| Compound | Symmetry | Case | Functional | Remark | ΔE_f [eV] |
|---|---|---|---|---|---|
| hexagonal Ni5Ge3 | P6_3/mcm | neutral nickel monovacancy (8-fold site), Ni-rich limit, 32-atom supercell | LDA | doubtful: it includes the strain energy of another functional's geometry | 0.70 |
| cubic Co2Hf | Fd-3m | neutral cobalt monovacancy, Hf-rich limit, 24-atom supercell | r²SCAN | doubtful: the cells may differ in a second way, such as a distortion that only some of them made, so their differences needn't come from the stated change | 0.21 |
| RbNaIrF6 | P312 | neutral Na interstitial, 27-atom cell, from the pure elements | PET-OMat-S (machine-learned potential) | - | -2.87 |
| orthorhombic Zn2NiO4 | Imma | neutral oxygen monovacancy (next to 2 Ni and 2 Zn), 28-atom simulation cell, with respect to the elemental phases | HSE | doubtful: it includes the strain energy of another functional's geometry | 0.26 |
| trigonal Zn3HgCd2Se6 | P3m1 | neutral interstitial hydrogen, 36-atom simulation cell, with respect to the elemental phases | LDA | doubtful: it includes the strain energy of another functional's geometry | 1.52 |
| tetragonal Al3TiN4 | I4/mmm | neutral nitrogen monovacancy (next to 5 Al and 1 Ti), 40-atom simulation cell, with respect to the elemental phases | r²SCAN | - | 4.65 |
| monoclinic Ge3Si2 | C2/c | neutral germanium-on-silicon antisite (next to 4 Ge), Ge-rich limit, 50-atom supercell | GGA-PBEsol | - | 0.01 |
| Al2B2P3Sb | R3m | neutral Sb-on-P antisite (site 3 of 3), 32-atom cell, from the pure elements | TM | doubtful: it includes the strain energy of another functional's geometry | 0.26 |
| trigonal LuLaCs2S4 | P-3m1 | neutral lanthanum monovacancy, 32-atom simulation cell, with respect to the elemental phases | BEEF-vdW | doubtful: it includes the strain energy of another functional's geometry | 9.65 |
| tetragonal Al2CoTa | P4/mmm | neutral aluminum monovacancy, 32-atom simulation cell, with respect to the elemental phases | MS1 | doubtful: it includes the strain energy of another functional's geometry | 3.16 |
| tetragonal TaZrSi | P4/nmm | neutral tantalum monovacancy, 24-atom simulation cell, with respect to the elemental phases | GGA-PBEsol | - | 2.30 |
| rhombohedral ZnAg2Sr | R3m | neutral zinc monovacancy, 32-atom simulation cell, with respect to the elemental phases | r²SCAN | doubtful | 0.72 |
| rhombohedral Al5In2P5As2 | R3m | neutral arsenic monovacancy (site 2 of 2), 42-atom simulation cell, with respect to the elemental phases | r²SCAN | - | 4.60 |
| orthorhombic Au3YCa2 | Cmmm | neutral yttrium-on-calcium antisite, 24-atom simulation cell, with respect to the elemental phases | r²SCAN+SOC | doubtful: it includes the strain energy of another functional's geometry | -0.34 |
| tetragonal Sn2ScLa9 | P4/mmm | neutral tin monovacancy, 24-atom simulation cell, with respect to the elemental phases | LDA | doubtful: it includes the strain energy of another functional's geometry | 3.64 |
| tetragonal PdKCsH4 | I-4m2 | neutral palladium monovacancy, 56-atom simulation cell, with respect to the elemental phases | GGA-PBEsol | - | 1.83 |